crystal  space group  case  functional  remark  result
AlCuMg2  -  (0001) surface slab, around 13 Å in thickness, indices relative to the ordered structure's axes, outermost Mg exchanged for Zn  HLE17  -  density of electronic states g(E) within roughly 0.2 eV on either side of the Fermi level 0.312 states/eV per atom
Ga7Al3  C2/m  -  SOGGA  -  density of electronic states g(E) within roughly 0.2 eV on either side of the Fermi level 0.369 states/eV per atom
GaBa2Se  Cmcm, #63  -  vdW-DF-cx  -  density of electronic states g(E) within roughly 0.2 eV on either side of the Fermi level 0.641 states/eV per atom
AlCu  P21/m  (010) surface, 10.0 Å film  vdW-DF-C09  -  density of electronic states g(E) within roughly 0.2 eV on either side of the Fermi level 0.372 states/eV per atom
AlZnAg2Y4  R-3m, #166  -  r²SCAN+SOC  -  density of electronic states g(E) within roughly 0.2 eV on either side of the Fermi level 0.682 states/eV per atom
ZrY2N3  P-3m1, #164  -  DFT-HSE06  -  density of electronic states g(E) within roughly 0.2 eV on either side of the Fermi level 0.160 states/eV per atom
La3B4  Immm  (100) surface, 4.8 Å film  DFT-r2SCAN  -  density of electronic states g(E) within roughly 0.2 eV on either side of the Fermi level 0.538 states/eV per atom
ZnAg2La(11-20) slab  R-3m, #166  9.1 Å thick layer  HSE12+SOC  -  density of electronic states g(E) within roughly 0.2 eV on either side of the Fermi level 0.572 states/eV per atom
AlZnCa(100) slab  Imm2, #44  4.5 Å thick layer  EV93  doubtful  density of electronic states g(E) within roughly 0.2 eV on either side of the Fermi level 0.597 states/eV per atom
Zr3N2(11-20) slab  R3m, #160  4.8 Å thick layer  DFT-r2SCAN  -  density of electronic states g(E) within roughly 0.2 eV on either side of the Fermi level 0.777 states/eV per atom
Ti3Ni  -  (001) film, about 8 Å thick  DFT-HSE06  -  density of electronic states g(E) within roughly 0.2 eV on either side of the Fermi level 0.912 states/eV per atom
Pd5Ge(110) slab  C2/m, #12  13.3 Å thick layer  HISS  -  density of electronic states g(E) within roughly 0.2 eV on either side of the Fermi level 0.317 states/eV per atom
NbNiSi  P4/nmm  -  DFT (LDA)  -  density of electronic states g(E) within roughly 0.2 eV on either side of the Fermi level 0.804 states/eV per atom
AlGa3P2Sb2(11-20) slab  R3m, #160  6.1 Å thick layer  DFT-PBEsol  -  density of electronic states g(E) within roughly 0.2 eV on either side of the Fermi level 0.111 states/eV per atom
Sn2ZnSr(010) slab  P21/m, #11  6.8 Å thick layer  WC  -  density of electronic states g(E) within roughly 0.2 eV on either side of the Fermi level 0.586 states/eV per atom
CuNiCo4  P3m1, #156  -  DFT-HSE06  doubtful: the run may have ended in a false, metastable or unconverged electronic or spin state  density of electronic states g(E) within roughly 0.2 eV on either side of the Fermi level 0.351 states/eV per atom; near-E_F spin polarization -42.90 %; largest local magnetic moment (spin contribution) 2.043 Bohr magnetons
Co2ZrP2  -  (100) surface slab, around 7 Å in thickness, indices relative to the ordered structure's axes, outermost Co exchanged for Cu  DFT-HSE06  -  density of electronic states g(E) within roughly 0.2 eV on either side of the Fermi level 0.365 states/eV per atom
Pt2CoRh6  -  (100) surface slab, around 11 Å in thickness, indices relative to the ordered structure's axes, outermost Rh exchanged for Ir  DFT-HSE06  doubtful: the cells may be in different spin or electronic states, so their differences needn't come from the stated change  density of electronic states g(E) within roughly 0.2 eV on either side of the Fermi level 0.674 states/eV per atom; near-E_F spin polarization -14.70 %
Nb2Ti2CN3  P4/mmm, #123  -  DFT-PBEsol  -  density of electronic states g(E) within roughly 0.2 eV on either side of the Fermi level 0.413 states/eV per atom; modulus of rigidity (Hill average) 188.9 GPa; modulus of elasticity (Hill average) 471.2 GPa; c11 549.7 GPa; c12 263.0 GPa; c13 115.9 GPa
In3Ag8(100) slab  C2/m, #12  13.5 Å thick layer  DFT-HSE06  -  density of electronic states g(E) within roughly 0.2 eV on either side of the Fermi level 0.278 states/eV per atom
Au2La3As4  C2/m, #12  -  r²SCAN+rVV10  -  density of electronic states g(E) within roughly 0.2 eV on either side of the Fermi level 0.283 states/eV per atom
LaTaGe  P4/nmm  -  DFT-HSE06  -  density of electronic states g(E) within roughly 0.2 eV on either side of the Fermi level 0.582 states/eV per atom
TaW  Fd-3m  (110) surface, 4.5 Å film  DFT-PBEsol  -  density of electronic states g(E) within roughly 0.2 eV on either side of the Fermi level 0.999 states/eV per atom
Sn3InAg(001) slab  C2/m, #12  5.8 Å thick layer  DFT-r2SCAN  doubtful  density of electronic states g(E) within roughly 0.2 eV on either side of the Fermi level 0.379 states/eV per atom
Pb3Yb  -  (111) surface slab, ~8 Å thick, outermost Pb replaced by Sn  DFT-PBEsol  doubtful  density of electronic states g(E) within roughly 0.2 eV on either side of the Fermi level 0.771 states/eV per atom
VNb3N4(11-20) slab  P3m1, #156  7.8 Å thick layer  HSE12+SOC  -  density of electronic states g(E) within roughly 0.2 eV on either side of the Fermi level 0.139 states/eV per atom
GaY2Te  Cmcm, #63  -  HISS  -  density of electronic states g(E) within roughly 0.2 eV on either side of the Fermi level 0.456 states/eV per atom
Fe5WSi4  P4/mmm  (110) surface, 5.8 Å film  DFT-r2SCAN  -  density of electronic states g(E) within roughly 0.2 eV on either side of the Fermi level 0.635 states/eV per atom
Al2Au2Sr(100) slab  I4/mmm, #139  8.6 Å thick layer  DFT-HSE06  -  density of electronic states g(E) within roughly 0.2 eV on either side of the Fermi level 0.499 states/eV per atom
PdMgSr  -  (100) surface slab, slab thickness of about 8 Å  DFT (LDA)  -  density of electronic states g(E) within roughly 0.2 eV on either side of the Fermi level 0.402 states/eV per atom
NiWTi2(110) slab  P4/mmm, #123  8.8 Å thick layer  DFT-HSE06  -  density of electronic states g(E) within roughly 0.2 eV on either side of the Fermi level 0.787 states/eV per atom
TiYGe  I4/mmm, #139  -  DFT-r2SCAN  -  density of electronic states g(E) within roughly 0.2 eV on either side of the Fermi level 0.449 states/eV per atom; near-E_F spin polarization 38.14 %; largest local magnetic moment (spin contribution) 1.086 Bohr magnetons